Calculations on the substitutional-interstitial W-O pair (W on the Cu site) in cubic Cu [Fm-3m] (108-atom host supercell) with PBEsol on rescaled r2SCAN geometries (remark: not checked against measurements) yield a maximum binding energy among the configurations examined (attraction positive) of 0.695 eV.